Simulation summary

RPBE//r2SCAN+rVV10 gives the etch step (*Ge)3GeF + NH3(g) → (*Ge)3Ge(NH2) + HF(g) (NH3 replacing F) on Ge(111) with a full layer of F, one on each top Ge atom (1.25 nm² cell) (remark: r2SCAN+rVV10 missed its lab check on barriers; the saddle may be that of another motion) an energy barrier referenced to an intermediate of 0.49 eV, a transition-state energy vs. reactants at infinite separation of 0.25 eV, an Ea,rev (from an intermediate) of 0.21 eV and an overall barrier including desorption (largest rise from any state to a later one) of 0.55 eV. HSE06-D3(BJ)//r2SCAN+rVV10 gives the reaction O-H* + O-SiH2I* → (O)2SiH2* + HI (later ligand exchange; following O-H* + SiH2I2 → O-SiH2I* + HI; the grafted Si is bonded to one O of the surface) on amorphous InGaZnO4 with 6.9 OH per nm² (1.16 nm² cell) (remark: r2SCAN+rVV10 missed its lab check on barriers; one patch of a glass that a learned potential made; the forward barrier counts from a state in which a bond has already changed; the saddle may be that of another motion) a forward barrier from an intermediate state of 0.59 eV, a reverse reaction barrier measured from an intermediate of 1.04 eV and an overall energy barrier including desorption (largest rise from any state to a later one) of 1.08 eV. rev-vdW-DF2//r2SCAN+rVV10 predicts that the reaction N-GaMe2* + NH3 + NH3 → N-GaMe(NH2)* + CH4 + NH3 (co-reactant's ligand exchange; following N-H* + GaMe3 → N-GaMe2* + CH4; the grafted Ga is bonded to one N and one NH2 of the surface) on GaN(10-10) with every surface Ga capped by one NH₂ and every surface N by one H (0.99 nm² cell) (remark: r2SCAN+rVV10 missed its lab check on barriers; a higher saddle may lie on the way; a lower path may exist) has a ΔE‡ relative to the adsorbed reactants of 2.24 eV, a relative energy of the TS (separated reactants = 0) of 1.38 eV and a backward activation energy from the adsorbed product complex of 2.12 eV. ωB97M-V//r2SCAN+rVV10 gives the reaction OH* + N2H4 → NHNH2* + H2O (surface group's replacement) on hydroxylated hexagonal La₂O₃(0001) with a surface OH concentration of 10.0 × 10¹⁴ cm⁻² (1.20 nm² cell) (remark: not checked against measurements; the barrier may be largely the molecule's release from another site; the saddle may be that of another motion) an activation energy with respect to the adsorbed reactant of 1.33 eV, a saddle-point energy relative to the separated reactants of 0.50 eV, a backward barrier from the adsorbed products of 0.18 eV and an overall energy barrier including desorption (largest rise from any state to a later one) of 1.61 eV. RPBE//r2SCAN+rVV10 gives the etch step F2(g) → F (on a further Ge and a further Si) + F (on the site's neighbour Si), with the surface's Ge-Si parted (the first reaction of F2 near the Ge-Si dimer bond of (*Ge)(*Si)(*SiF)GeF) on F-terminated Si₀.₅Ge₀.₅(100)-(2×1) with one F per dimer atom (at a site with one Ge that starts bonded to F at 1.75, Si at 2.40, Si at 2.47 and Ge at 2.44 Å, 1.22 nm² cell) (remark: r2SCAN+rVV10 missed its lab check on barriers; another bond may react more easily; one random arrangement of the alloy; the saddle may be that of another motion) a reaction barrier measured from the adsorbed initial state of -0.06 eV, a relative TS energy (separated reactants = 0) of 0.13 eV, a reverse activation barrier of 5.89 eV and an effective barrier (largest energy rise from an earlier to a later state along the pathway) of 0.19 eV. RPBE//r2SCAN+rVV10 predicts that the reaction O-H* + TiCl4 → O-TiCl3* + HCl (first ligand exchange) on hydroxylated bixbyite Y₂O₃(111) with 3.1 bridging OH/nm² (1.94 nm² cell) (remark: r2SCAN+rVV10 missed its lab check on barriers; a lower path may exist) has an activation energy with respect to the adsorbed reactant of 0.71 eV, a saddle-point energy relative to the separated reactants of -0.50 eV and a backward barrier from the adsorbed products of 0.06 eV. rev-vdW-DF2//r2SCAN+rVV10 gives the etch step (*O)3Si(NH2) + HCl(g) → (*O)2SiCl(NH2) + *OH (HCl breaking the Si-O back bond) on α-SiO₂ (cristobalite) (101) functionalized with 4.9 NH₂ groups per nm² (1.63 nm² cell) (remark: r2SCAN+rVV10 missed its lab check on barriers; a higher saddle may lie on the way; a proton is already shared or passed in the adsorbed state; the surface is metastable, as it has a lower form) a reaction barrier measured from the adsorbed initial state of 1.75 eV. rev-vdW-DF2//r2SCAN+rVV10 gives the ligand transfer O* + SiF4 → O-SiF3* + F*, which hands F to a top Mg atom (originally bonded to 5 O) on bare MgO(100) surface (1.41 nm² cell) (remark: not checked against measurements; a higher saddle may lie on the way; a lower path may exist; the saddle covers only a later part of the step; the saddle may be that of another motion) a reaction barrier with respect to the adsorbed reactant of 1.74 eV, a transition-state energy vs. reactants at infinite separation of 0.25 eV and an overall activation energy, taken as the largest climb from any state to a later one of 1.74 eV. r2SCAN+rVV10 predicts that the reaction N-H* + AlMe2(OiPr) → N-AlMe(OiPr)* + CH4 (first ligand exchange) on TiN(111) capped by a complete NH layer occupying the next N layer's sites (0.93 nm² cell) (remark: this method missed its lab check on barriers) has an activation energy with respect to the adsorbed reactant of 0.80 eV, a saddle-point energy relative to the separated reactants of -0.58 eV, a backward barrier from the adsorbed products of 1.88 eV and an overall energy barrier including desorption (largest rise from any state to a later one) of 0.80 eV. ωB97M-V//r2SCAN+rVV10 gives the reaction H2(g) + Cl* → H* + HCl(g) (exchange with a surface group; the molecule's H atom bonds to the surface group's Cl atom, and the rest of the molecule stays on the surface) at a surface In atom on otherwise clean (110)-oriented InAs surface (a neighbouring As bears H, 1.57 nm² cell) (remark: not checked against measurements; a lower path may exist) an activation energy with respect to the adsorbed reactant of 1.92 eV, a saddle-point energy relative to the separated reactants of 1.77 eV and a backward barrier from the adsorbed products of 0.73 eV. rev-vdW-DF2//r2SCAN+rVV10 predicts that the reaction NH3(g) → NH2* + H* (dissociative adsorption; NH2 goes to the Ge atom and H to the Sn atom) at neighbouring atoms of two dimers in one row (bare Ge and bare Sn) on clean Ge(001)-2x1 (2.56 nm² cell) (remark: r2SCAN+rVV10 missed its lab check on barriers) has an activation energy with respect to the adsorbed reactant of 1.48 eV, a saddle-point energy relative to the separated reactants of 0.49 eV and a barrier for the reverse reaction of 0.59 eV. RPBE//r2SCAN+rVV10 predicts that the reaction Ni(CO)4 → Ni(CO)3* + CO (neutral ligand's displacement) on hydroxylated m-HfO₂(-111) with 2.3 terminal and 2.3 bridging OH groups per nm² (1.31 nm² cell) (remark: not checked against measurements) has an activation energy with respect to the adsorbed reactant of 1.18 eV, a saddle-point energy relative to the separated reactants of 1.67 eV, a backward barrier from the adsorbed products of 0.19 eV and an overall energy barrier including desorption (largest rise from any state to a later one) of 1.67 eV. HSE06-D3(BJ)//r2SCAN+rVV10 predicts that the reaction O-H* + O-InMe2* → (O)2InMe* + CH4 (later ligand exchange; following O-H* + InMe3 → O-InMe2* + CH4; the grafted In is bonded to one O and one OH of the surface) on hydroxylated (0001) surface of wurtzite-type ZnO, bearing 5.6 bridging OH groups per square nanometre (1.08 nm² cell) (remark: r2SCAN+rVV10 missed its lab check on barriers; may be largely strain; the polar slab has an unscreened field) has a forward barrier from an intermediate state of 1.04 eV and a reverse reaction barrier measured from an intermediate of 0.80 eV. RPBE//r2SCAN+rVV10 gives the etch step NF3(g) → F (on 1 Ga) + NF2 (on 1 P) (NF3 breaking its N-F bond) on bare GaP(110) (1.25 nm² cell) (remark: not checked against measurements) a reaction barrier with respect to the adsorbed reactant of 0.22 eV, a transition-state energy vs. reactants at infinite separation of 0.44 eV, a reverse activation barrier, Ea,rev of 2.01 eV and an overall activation energy, taken as the largest climb from any state to a later one of 0.44 eV. HSE06-D3(BJ)//r2SCAN+rVV10 gives the ligand transfer F* + TiCl4 → Cl* + TiFCl3, which hands Cl to a top Y atom (originally bonded to 8 F) on (010) facet of YF₃ (1.66 nm² cell) (remark: r2SCAN+rVV10 missed its lab check on barriers; a higher saddle may lie on the way; a lower path may exist; the saddle may be that of another motion) a forward activation energy, relative to the initial state (IS) of 0.55 eV, a transition-state energy vs. reactants at infinite separation of -0.53 eV and a backward barrier from the adsorbed product state of 0.70 eV. r2SCAN+rVV10 predicts that the etch step HCl(g) → Cl (on 1 Ti) + H (on 1 O), with the surface's Ti-O parted (HCl splitting its H-Cl bond, starting over Ti and O) on clean anatase TiO₂(001) (1.28 nm² cell) (remark: not checked against measurements; no saddle was found; the surface is metastable, as it has a lower form) has a forward activation energy, relative to the initial state (IS) of 0.00 eV. HSE06-D3(BJ)//r2SCAN+rVV10 predicts that the ligand transfer F* + SiCl3(CH3) → Cl* + SiFCl2(CH3), which hands Cl to a top Al atom (originally bonded to 2 O and 2 F) on fluorinated α-Al₂O₃(0001) with 10.2 F/nm² (1.37 nm² cell) (remark: r2SCAN+rVV10 missed its lab check on barriers; the barrier may be largely the molecule's release from another site; the starting site has a lower form) has a reaction barrier with respect to the adsorbed reactant of 0.57 eV, a transition-state energy vs. reactants at infinite separation of 0.01 eV and a backward barrier from the adsorbed product state of 0.59 eV. rev-vdW-DF2//r2SCAN+rVV10 gives the reaction MoO2Cl2 → MoO2Cl* + Cl* (dissociative adsorption) on bare Ag(111) (1.15 nm² cell) (remark: r2SCAN+rVV10 missed its lab check on barriers; the saddle may be that of another motion) an Ea, largest rise from a local minimum to a saddle point of 0.12 eV and a back-reaction barrier (largest minimum-to-saddle climb) of 0.09 eV. RPBE//r2SCAN+rVV10 predicts that the reaction O-H* + (O)2Zr(NEtMe)2* → (O)3Zr(NEtMe)* + HNEtMe (later ligand exchange; following O-H* + Zr(NEtMe)4 → O-Zr(NEtMe)3* + HNEtMe and then O-H* + O-Zr(NEtMe)3* → (O)2Zr(NEtMe)2* + HNEtMe; the grafted Zr is bonded to four O of the surface) on hydroxylated monoclinic ZrO₂ (-111) with a bridging OH density of 4.5 nm⁻² (1.33 nm² cell) (remark: r2SCAN+rVV10 missed its lab check on barriers; may be largely strain) has an activation energy barrier relative to an intermediate state of 0.74 eV and a backward activation energy from the adsorbed product complex of 0.57 eV. rev-vdW-DF2 on r2SCAN+rVV10 geometries predicts that the reaction Nb-O + CH3OH → Nb-OCH3 + H-O of one molecule with one Nb-O bond in Nb₂O₅ (amorphous) (at one 3.39 Å bond picked for a low transition state, with the attacked Nb bonded to 5 O, and the leaving O to 2 Nb at angles of 113° and 134° to the bond) (remark: barely checked against measurements; a learned potential made the glass; other bonds change too; probably about 0.2 eV too low, to judge by coupled cluster on molecules; the search is unsure in glasses with a metal; the attacked bond doesn't fully break) has an energy barrier relative to the most stable pre-reaction complex at the bond of 0.29 eV. r2SCAN on r2SCAN+rVV10 geometries gives the reaction Si-H + NH3 → Si-NH2 + H2 of one molecule with one Si-H bond in amorphous silicon nitride with excess silicon and 13 at.% incorporated H (SiN:H, simulated as Si₅₂N₅₆H₁₆) (at one 1.48 Å bond picked as typical, with the attacked Si bonded to H at 1.48, N at 1.75, N at 1.77 and Si at 2.41 Å, and the leaving H to 1 Si) (remark: barely checked against measurements; the glass is a bond-switching model; other bonds change too; probably about 0.2 eV too low, to judge by coupled cluster on molecules; includes the molecule's move from another atom, where it may react more easily) an energy barrier relative to the most stable pre-reaction complex at the bond of 2.06 eV. RPBE//r2SCAN+rVV10 predicts that the etch step (*Si)SiCl3 + Br(g) → *Si• + SiBrCl3(g) (Br• breaking the last Si-Si back bond; once the site has reacted with 2 Cl2) on mono-Cl-terminated Si(100)-(2×1) (one Cl bonded to each dimer atom) (1.18 nm² cell) (remark: r2SCAN+rVV10 missed its lab check on barriers; a lower path may exist; includes the strain of a crowded layer; semilocal DFT tends to lower or remove radicals' barriers) has a reaction barrier with respect to the adsorbed reactant of 0.62 eV. r2SCAN+rVV10 predicts that the reaction CH3* → CH2* + H* (decomposition of an adsorbed fragment; the group's H moves to a surface N atom that is three or more bonds from its site, and its C atom bonds to a surface In atom that is two bonds from its site) at two bonded surface atoms (In-CH3 and N-H) on otherwise clean (10-10)-oriented InN surface (1.61 nm² cell) (remark: this method missed its lab check on barriers; its electronic state is in doubt; the path was followed in a higher electronic state) has an activation barrier of 1.27 eV and a barrier for the reverse reaction of 1.10 eV. HSE06-D3(BJ)//r2SCAN+rVV10 with a ωB97M-V cluster correction predicts that the etch step (*N)2(*NH)Si(CF3) + HCl(g) → (*N)2(*NH)SiCl + CHF3(g) (HCl replacing CF3) on NH₂/NH-terminated β-Si₃N₄(0001) (6.0 NH₂/nm², 6.0 NH/nm²) (1.50 nm² cell) (remark: r2SCAN+rVV10 missed its lab check on barriers; a higher saddle may lie on the way; a proton is already shared or passed in the adsorbed state) has a reaction barrier measured from the adsorbed initial state of 3.24 eV. HSE06-D3(BJ)//r2SCAN+rVV10 predicts that the ligand transfer F* + Al(C2H5)3 → C2H5* + AlF(C2H5)2, which hands C2H5 to a top Ga atom (originally bonded to 5 F) on fivefold site of GaF₃(01-12) (2.01 nm² cell) (remark: r2SCAN+rVV10 missed its lab check on barriers; a lower path may exist) has a reaction barrier with respect to the adsorbed reactant of 0.55 eV, a transition-state energy vs. reactants at infinite separation of -2.10 eV and a backward barrier from the adsorbed product state of 0.45 eV. RPBE//r2SCAN+rVV10 gives the reaction SiH3(NiPr2) → SiH3* + NiPr2* (dissociative adsorption) on W(110) with a 0.5 ML p(2×1) O overlayer in threefold hollow sites (1.13 nm² cell) (remark: r2SCAN+rVV10 missed its lab check on barriers; a barrierless path may exist) an activation energy with respect to the adsorbed reactant of 2.53 eV, a saddle-point energy relative to the separated reactants of 2.75 eV, a barrier for the reverse reaction of 0.76 eV and an overall reaction barrier, maximum energy rise from any state to a subsequent state of 2.75 eV. rev-vdW-DF2//r2SCAN+rVV10 predicts that the etch step CHF3(g) → CHF2 (on 1 P) + F (on 1 In) (CHF3 breaking its C-F bond) on bare InP(110) surface (1.47 nm² cell) (remark: not checked against measurements) has a reaction barrier with respect to the adsorbed reactant of 1.21 eV, a transition-state energy vs. reactants at infinite separation of 0.96 eV, a reverse activation barrier, Ea,rev of 1.71 eV and an overall activation energy, taken as the largest climb from any state to a later one of 1.21 eV. HSE06-D3(BJ)//r2SCAN+rVV10 gives the etch step *Ga + *AsH2 + HBr(g) → *Ga-Br + AsH3(g) (HBr turning AsH2 into AsH3, with its Br going to Ga; once the site has reacted with 2 HBr) on bare (110) surface of In₀.₅Ga₀.₅As (1.46 nm² cell) (remark: not checked against measurements; a lower path may exist; the alloy is an ordered stand-in) a barrier height above the first point on the reaction path of 0.85 eV, a relative TS energy (separated reactants = 0) of 0.03 eV and a backward barrier from the surface-bound products of 0.08 eV. HSE06-D3(BJ)//r2SCAN+rVV10 gives the reaction SH* → S* + H* (decomposition of an adsorbed fragment; the group's H moves to a surface As atom that is three or more bonds from its site, and its S atom bonds to a surface Ga atom that is two bonds from its site) at a threefold atom at the trench's edge and the dimer atom that it bears (Ga-SH and As-H) on otherwise adsorbate-free β2(2×4) GaAs(001) (2.55 nm² cell) (remark: r2SCAN+rVV10 missed its lab check on barriers) an activation barrier of 0.94 eV and a barrier for the reverse reaction of 0.23 eV. r2SCAN+rVV10 predicts that the etch step *AlCl2 + Cl2(g) → *AlCl2-Cl + Cl (on 1 Al and 1 N), where Cl is shared with Al (Cl2 splitting its Cl-Cl bond; once the site has reacted with 2 Cl2) on bare AlN(10-10) (0.93 nm² cell) (remark: not checked against measurements; a barrierless path may exist; a higher saddle may lie on the way; a lower path may exist; the saddle covers only a later part of the step) has a forward activation energy, relative to the initial state (IS) of 0.13 eV and a transition-state energy vs. reactants at infinite separation of -3.19 eV. HSE06-D3(BJ)//r2SCAN+rVV10 predicts that the reaction H(g) + Cl* → HCl(g) (abstraction by a radical) at a surface Si atom on otherwise H-covered 3C-SiC(001)-2×1 (a neighbouring Si bears H, 1.52 nm² cell) (remark: r2SCAN+rVV10 missed its lab check on barriers) has an activation energy with respect to the adsorbed reactant of 0.53 eV, a saddle-point energy relative to the separated reactants of 0.49 eV, a backward barrier from the adsorbed products of 0.57 eV and an overall energy barrier including desorption (largest rise from any state to a later one) of 0.53 eV.